With GGA-PBE, we obtain for FePdB2 (Imma) (remark: doubtful: it includes the strain energy of another functional's geometry) an E_f of -0.10 eV atom⁻¹.
Calculations on MoTiC2 (P-3m1) with DFT-LDA yield an E_f of -0.23 eV atom⁻¹.
Calculations on CuGaAsCl (I2_12_12_1) with MS2 (remark: doubtful: it includes the strain energy of another functional's geometry) yield an E_f of -0.20 eV atom⁻¹.
Calculations on GeC3O8 (C2) with GGA-PBEsol yield an E_f of -1.15 eV atom⁻¹.
With GGA-PBEsol, we obtain for Nb5C2N3 (R-3m) an E_f of -1.00 eV atom⁻¹.
With r²SCAN, we obtain for IrPd2NiSi2 (P3m1) (remark: doubtful: it includes the strain energy of another functional's geometry) an E_f of -0.49 eV atom⁻¹.
Calculations on KGdSn2O6 (P4/mmm) with MACE-MPA-0 (machine-learned potential) yield an E_f of -2.19 eV atom⁻¹.
Calculations on GeBiSb3Te7 (P3m1) with r2SCAN+rVV10 (remark: doubtful: it includes the strain energy of another functional's geometry) yield an E_f of -0.13 eV atom⁻¹.
With DFT-LDA, we obtain for ZrSi3C2Ge2 (P3m1) (remark: doubtful: it includes the strain energy of another functional's geometry) an E_f of 0.08 eV atom⁻¹.
With r²SCAN, we obtain for SiC (P3m1) (remark: doubtful: it includes the strain energy of another functional's geometry) an E_f of 0.55 eV atom⁻¹. Experimentally, SiC (β, cubic, F-43m) has a formation enthalpy of -65.3 kJ/mol (298 K).
With r²SCAN, we obtain for Ta2MoRu3Si3 (Amm2) an E_f of -0.58 eV atom⁻¹.
Calculations on Sn2ZnO3 (Cmme) with GGA-PBE (remark: doubtful: it includes the strain energy of another functional's geometry) yield an E_f of -1.17 eV atom⁻¹.
Calculations on CaMn2PAs (I4mm) with MACE-MPA-0 (machine-learned potential) (remark: doubtful: it relaxed to a cell whose proportions differ from the given one's by over 8%) yield an E_f of -0.71 eV atom⁻¹.
With GGA-PBEsol, we obtain for Ti3W2Si3 (P6_3/mcm) an E_f of -0.63 eV atom⁻¹.
Calculations on Pb2HfZrO6 (Pmm2) with GGA-PBE (remark: doubtful: it includes the strain energy of another functional's geometry) yield an E_f of -2.53 eV atom⁻¹.
With GGA-PBEsol, we obtain for Cu3Au-type AuAg3 an E_f of -0.04 eV atom⁻¹.
With SevenNet-0+D3(BJ) (machine-learned potential), we obtain for ScGaO3 (C2/m) an E_f of -2.81 eV atom⁻¹.
Calculations on tetragonal GeO2 with PW91 yield an E_f of -1.63 eV atom⁻¹. As measured, GeO2 (P42/mnm) has a formation enthalpy of -580 kJ/mol, or -2 eV/atom (tetragonal, 298 K).
With MS2, we obtain for HfGeN2 (C2/m) (remark: doubtful: it includes the strain energy of another functional's geometry) an E_f of -0.82 eV atom⁻¹.
Calculations on KZnInH6 (P-6m2) with r²SCAN yield an E_f of 0.16 eV atom⁻¹.
With MS2, we obtain for Cd4SSeTe2 (P3m1) (remark: doubtful: it includes the strain energy of another functional's geometry) an E_f of -0.46 eV atom⁻¹.
Calculations on MnOsPtGa (R3m) with PET-OMat-S (machine-learned potential) yield an E_f of -0.19 eV atom⁻¹.
Calculations on Pb8S3Se5 (Pmmm) with DFT-LDA (remark: doubtful: it includes the strain energy of another functional's geometry) yield an E_f of -0.52 eV atom⁻¹.
With r²SCAN, we obtain for GaAlO3 (Pm-3m) an E_f of -1.75 eV atom⁻¹.
With GGA-PBE, we obtain for Sr2AuCrO4 (P4/mmm) (remark: not the ground state) an E_f of -1.78 eV atom⁻¹.
Calculations on rock-salt BiSe with DFT-LDA yield an E_f of -0.13 eV atom⁻¹. Measurements on BiSe (P-3m1) find a formation enthalpy of -48.1 kJ/mol (298.15 K, direct synthesis calorimetry).
With revTPSS, we obtain for Ru2CoNiSi8 (Cm) (remark: doubtful: it includes the strain energy of another functional's geometry) an E_f of -0.47 eV atom⁻¹.
Calculations on Mg2Cd2SeTe3 (C2) with optB86b-vdW (remark: doubtful: it includes the strain energy of another functional's geometry) yield an E_f of -0.68 eV atom⁻¹.
Calculations on kesterite Ag2ZnSiSe4 with DFT-LDA yield an E_f of -0.33 eV atom⁻¹.
With r²SCAN, we obtain for SnSi9 (R3m) (remark: doubtful: it includes the strain energy of another functional's geometry) an E_f of 0.08 eV atom⁻¹.
With PBE+D3(BJ), we obtain for GaB3N2As2 (Cm) an E_f of -0.18 eV atom⁻¹.
Calculations on CaSrTi2O6 (P4mm) with MACE-MPA-0 (machine-learned potential) yield an E_f of -3.27 eV atom⁻¹.